one He atom on unsupported defective graphene (single C vacancy); rev-vdW-DF2 on r²SCAN+rVV10 geometries (remark: r2SCAN+rVV10 missed its lab check on the few such cases measured); adsorption energy (in its physisorption well, negative if bound): -0.018 eV
reaction Mo((CH3)3CN)2(N(CH3)2)2* → Mo((CH3)3CN)2(N(CH3)2)* + N(CH3)2* on Mo/N-terminated β-Mo2N(001); r²SCAN+rVV10//rev-vdW-DF2 (remark: the same calculation in rev-vdW-DF2 missed its lab check; the program warned about an electronic state); activation barrier from the adsorbed reactant: 0.83 eV; energy of the transition state relative to the gas-phase reactant: -5.41 eV
gas-phase reaction Zr(OEt)4 → Zr(OEt)3 + OEt; a collision-limit estimate on ωB97M(2)//PBE0-D3(BJ) (remark: not checked against measurements); log10 of an upper bound on the high-pressure rate constant in s⁻¹ (200 °C): -30.6; log10 of an upper bound on the high-pressure rate constant in s⁻¹ (300 °C): -21.4; log10 of an upper bound on the high-pressure rate constant in s⁻¹ (400 °C): -15.0
the gas-phase reaction InCl2(OSiMe3) → InCl2 + OSiMe3; ωB97M-V//PBE0-D3(BJ) (remark: not checked against measurements); bond dissociation enthalpy at 298 K: 359.7 kJ/mol; Gibbs energy of reaction at 298 K and 1 bar: 305 kJ/mol; Gibbs energy of reaction at 500 K and 1 bar: 265 kJ/mol; Gibbs energy of reaction at 700 K and 1 bar: 225 kJ/mol
HfZrO4 [Cmmm], Ga on Zr's site, in the growth that favours it most, with chemical potentials relative to the elements of -3.57 eV for Ga and -9.04 eV for Zr; r²SCAN with HSE06 band edges (remark: the host itself is unstable; the chemical potentials are unsure; not checked against measurements); formation energy with Fermi level at valence band top (charge +2): 1.72 eV; formation energy with Fermi level at valence band top (charge +1): 2.02 eV; formation energy with Fermi level at valence band top (charge -1): 2.92 eV; formation energy with Fermi level in mid gap: 0.27 eV
amorphous InGaZnO4 with a low mass density of 5.24 g cm⁻³, In atom (neighbours O at 2.10, 2.12, 2.13, 2.13 and 2.20 Å; nearest metal Ga at 2.91 Å; 2.89 Å from the defect) at interstitial H (charge +1; as a hydroxyl; nearest metals In at 2.6 Å, In at 2.6 Å, In at 2.9 Å, Ga at 3.1 Å and In at 3.1 Å); r2SCAN meta-GGA (remark: not checked against measurements; a learned potential made the glass; without the cell's charged background, about 0.2 eV higher per unit of positive charge; with the core hole its sign may differ); initial-state In 1s binding-energy shift (relative to its element's mean in the defect-free film): 0.34 eV; initial-state In 1s binding-energy shift (relative to the same atom without the defect): 0.20 eV
TaNBr4 adsorbed on (10-11)-oriented ε-TaN terminated by nitrogen atoms; rev-vdW-DF2 (remark: some starts fell apart, so it may be short-lived); shortest bond from adsorbate Ta to surface N: 2.06 Å; shortest bond from adsorbate Ta to surface Ta: 2.89 Å; shortest bond from adsorbate Br to surface Ta: 2.56 Å; shortest bond from adsorbate N to surface Ta: 2.09 Å; longest Ta-Br bond length within the adsorbate: 3.23 Å; Ta-N bond length within the adsorbate: 1.88 Å
clean Rh(111), intact adsorbed CF3COOH, 1.01 nm⁻² coverage; r²SCAN on r²SCAN+rVV10 geometries; work function with the adsorbate: 5.34 eV
fluorinated rutile TiO2(110) surface with 5.2 terminal and 5.2 bridging F atoms per nm², etch step *TiF + HCl(g) → *TiF-Cl + H (on 1 F) (HCl splitting its H-Cl bond), 1.15 nm² surface cell; r²SCAN+rVV10 (remark: sensitive to the slab's thickness; the surface is metastable, as it has a lower form); length of the new Ti-Cl bond in the product: 2.42 Å
NO on a NiSi(010) surface terminated by both Ni and Si atoms (indexed with b < a < c); RPBE//rev-vdW-DF2 (remark: the same calculation in rev-vdW-DF2 missed its lab check on binding energies); harmonic free energy of adsorption at 10 Pa (200 °C): -0.55 eV; harmonic free energy of adsorption at 10 Pa (300 °C): -0.29 eV; harmonic free energy of adsorption at 10 Pa (400 °C): -0.03 eV
clean (2 × 1) Si(001) surface, band of the wag of SiH2 bonded to Cl and Si (one mode per cell) at the reacting site after the step SiH3Cl(g) → SiH2Cl* + H* (at the two atoms of one dimer (bare Si and bare Si)), cell area 2.4 nm²; DFT (PBEsol) (remark: the product may have lower forms); harmonic wavenumber: 741 cm-1
H interstitial in amorphous Ga-Zn-O (Ga:Zn = 1:5), in charge state -1, bonded as H–O(Zn)3 with O–Zn distances 2.16, 2.19, 2.19 Å, next O 2.1 Å from H; r2SCAN meta-GGA (remark: a learned potential made the glass; this method's wavenumbers just missed their lab check); harmonic O-H stretch wavenumber: 3609 cm-1; O-H bond length: 0.974 Å; Bader charge of H: 0.59 e
the aqueous cleavage of the Si-Si bond of SiH3-SiH3 (a cluster model of silicon) by F⁻, 3 further explicit waters, etchant at 1 mol/L, associative path; LC-ωPBE-D3(BJ)/SMD//B3LYP-D4 (remark: this method missed its lab check; no saddle was found, so a constrained structure stands in for it); Gibbs energy of the third transition state relative to the separated reactants (Si-O forms, 25 °C): 111.0 kJ/mol
OBO adsorbate on Mo(321); rev-vdW-DF2; net Bader charge on the adsorbate: -1.39 e; work function change on adsorption (one adsorbate per 1.11 nm²): 0.22 eV; highest harmonic wavenumber of the adsorbate: 1172 cm-1
bare NiAl(110), C atom (bonded to 2 H, C and Al; one of 2 alike) of intact adsorbed AlEt3, coverage 1.08 per nm²; r²SCAN ΔSCF on r²SCAN+rVV10 geometries (remark: not checked against measurements); core-level C 1s binding-energy shift (relative to C bonded to 2 H, C and Al in gaseous AlEt3, after adding the adsorbate-free surface's work function): -1.67 eV; initial-state part of the C 1s shift (relative to C bonded to 2 H, C and Al in gaseous AlEt3, after adding the adsorbate-free surface's work function): 0.43 eV; final-state (screening) part of the C 1s shift (relative to C bonded to 2 H, C and Al in gaseous AlEt3, after adding the adsorbate-free surface's work function): -2.10 eV
production of OH⁻ plus SnCl(OH) by dissociative attachment of a free electron to vapor-phase SnCl(OH)2; r²SCAN-D4//ωB97X-D3(BJ) (remark: not checked against measurements); thermochemical threshold energy at 0 K: 0.26 eV
the reaction Al(N(CH3)2)(acac)* → Al(acac)* + N(CH3)2* on Al-terminated θ-CuAl2(001), acac: acetylacetonate; RPBE//rev-vdW-DF2 (remark: this method puts whole depositions too far uphill; the surface itself rearranges); reaction energy (each species adsorbed separately): 0.93 eV
Al5Mo [R-3c, No. 167], substitutional Mo on the Al sublattice paired with a single Al vacancy; DFT (PBEsol) (remark: not checked against measurements); binding energy (positive if they attract) (Al vacancy and Mo on Al's site): 0.03 eV
bare monoclinic HfO2(-111), ordered monolayer of the thiol C11H24OS (R-SH → RS* + H*, R = 11-hydroxyundecyl, H* on a surface anion), 2.29 molecules per nm², 1 per cell; rev-vdW-DF2 (remark: this kind of calculation missed its lab check); monolayer thickness (from the uncoated surface's top atom to the molecules', not counting H): 7.0 Å
isolated neutral Al–Hg atom pair, lowest potential curve found, separated-atom asymptote set to zero; scalar-relativistic ωB97M-V (remark: not checked against measurements); interaction energy (0.25 Å apart): 9759.2 eV; interaction energy (0.3 Å apart): 6261.5 eV; interaction energy (0.35 Å apart): 4223.7 eV; interaction energy (0.4 Å apart): 2951.5 eV; interaction energy (0.45 Å apart): 2107.7 eV; interaction energy (0.5 Å apart): 1531.2 eV
rutile SnO2 [P42/mnm], interstitial Co, in the lowest form on its migration path; r2SCAN meta-GGA (remark: the supercell may bias an open shell's anisotropy; not checked against measurements); lowest principal value of the elastic dipole (positive if it expands the crystal) (charge +2, Fermi level at the valence band top): 5.5 eV; middle principal value of the elastic dipole (positive if it expands the crystal) (charge +2, Fermi level at the valence band top): 9.1 eV; highest principal value of the elastic dipole (positive if it expands the crystal) (charge +2, Fermi level at the valence band top): 15.2 eV
amorphous phase of In-Ga-Zn-O with 2:1:3 cation stoichiometry, Ga atom (neighbours O at 1.84, 1.85 and 1.86 Å; H at 1.61 Å; nearest metal In at 3.03 Å; 1.61 Å from the defect) at an O vacancy holding two H (charge 0; as two H on metals; the missing O was bonded to 1 In, 1 Ga and 2 Zn; nearest metals Ga at 1.9 Å, Zn at 2.1 Å, Zn at 2.1 Å, In at 2.4 Å and Zn at 3.3 Å); r²SCAN ΔSCF (remark: not checked against measurements; a learned potential made the glass); core-level Ga 2p binding-energy shift (relative to its element's mean in the defect-free film): 0.08 eV
transition state of the gas-phase protolysis MoO2Br2 + CH3CH(CH3)OH → MoO2(CH3CH(CH3)O)Br + HBr, on the singlet potential energy surface; ωB97X-D3(BJ); magnitude of the imaginary frequency: 654 cm-1; total Hirshfeld charge on the first reactant's atoms: -0.09 e
Cu2O(100) surface bearing 5.6 bridging OH groups per nm², representing the native oxide of copper, reaction O-[C6H11]* + Hf(NMe2)4 → O-Hf(NMe2)3* + [C6H11]NMe2 (Hf(NMe2)4 = tetrakis(dimethylamido)hafnium) at a full inhibitor layer of 3-hexyne (bound by hexyne + H* → C6H11*; 2.8 per nm²), less one molecule per cell,, 1.43 nm² supercell; rev-vdW-DF2//r²SCAN+rVV10 (remark: not checked against measurements; an unconfirmed saddle); transition-state energy (relative to the separated reactants): 1.01 eV; activation barrier (from the adsorbed state): 1.72 eV
CHCHCHO* → CHCHCO* + H* on Cu(111); harmonic transition-state theory on rev-vdW-DF2 (remark: this method missed its lab check on barriers); log10 of the forward rate constant in s⁻¹ (200 °C): 5.5; log10 of the forward rate constant in s⁻¹ (300 °C): 6.8; log10 of the forward rate constant in s⁻¹ (400 °C): 7.8; log10 of the backward rate constant in s⁻¹ (300 °C, per site at unit coverages): 9.7
amorphous SiO2 of ordinary density, built by bond switching, reaction Si-O + H2O → Si-OH + H-O of one molecule with one Si-O bond, at one 1.61 Å bond picked as typical, with the attacked Si bonded to 4 O, and the leaving O to 2 Si at an angle of 166° to the bond, with the molecule beside it, before it reacts; r²SCAN+rVV10 (remark: the glass is a bond-switching model); Bader charge of the attacked Si: 3.28 e; Bader charge of the leaving O: -1.64 e; Bader charge of the molecule's O: -1.23 e; Bader charge of the transferred H: 0.63 e
theta-Al2O3, hydrogen interstitial migration, path: the lowest for long-range travel along one line, charge +1; HSE06 hybrid DFT (remark: not checked against measurements); migration barrier: 0.34 eV; migration volume (positive if pressure raises the barrier): -1.8 Å³; slope of the migration barrier with tensile biaxial strain in the (001) plane: 41 meV/%; slope of the migration barrier with tensile strain under uniaxial stress along [100]: 21 meV/%
amorphous Si2N2O terminated with 1.7 NH2, 3.4 OH and 3.4 NH groups per nm², etch step (*NH)(*O)SiF2 + HF(g) + H2O(g) → (*O)SiF3···*NH2 + H2O(g) (HF adding across the Si-N back bond, with H2O as the proton's relay; once the site has reacted with 1 HF), Si site with initial bond lengths Si–F 1.58 and 1.60 Å, Si–O 1.62 Å, Si–N 1.68 Å, 1.18 nm² cell; r²SCAN+rVV10 (remark: its edge-sharing tetrahedra may be unusually reactive; one patch of a glass that a learned potential made; one site of one small amorphous model; other bonds change too; the surface is metastable, as it has a lower form); highest occupied level of the slab (after the step, with any gaseous product gone, relative to vacuum): -6.08 eV; lowest unoccupied level of the slab (after the step, with any gaseous product gone, relative to vacuum): -1.62 eV; change in the cell's outward dipole (after the step, with any gaseous product gone, from the surface before the step): -0.38 e Å
Pb [Fm-3m]; PBEsol + Boltzmann transport (remark: the lattice has imaginary phonons at 295 K in one or more functionals); electron mean free path at 295 K, as ρλ over the phonon-limited resistivity: 7.22 nm; current-weighted electron mean free path at 295 K: 8.00 nm
CH3C(CH2)CH3 ligand detachment from Rh(CH3C(CH2)CH3)F5* to give RhF5* and CH3C(CH2)CH3* on the Al/Rh termination of RhAl(110); r²SCAN+rVV10//rev-vdW-DF2 (remark: this method puts whole depositions too far uphill); reaction energy (each species adsorbed separately): -1.06 eV
Cl loss from MoOCl* to give MoO* and Cl* on the Si-terminated (10-11) facet of hexagonal-phase MoSi2; optB88-vdW//rev-vdW-DF2 (remark: this method puts whole depositions too far uphill); reaction energy (each species adsorbed separately): 0.28 eV
gas-phase ion-pair formation e⁻ + MoCp2(OH)2 → MoCp2(OH)⁺ + OH⁻ + e⁻; PBE0-D3(BJ)//ωB97X-D3(BJ) (remark: not checked against measurements); thermochemical threshold energy at 0 K: 6.90 eV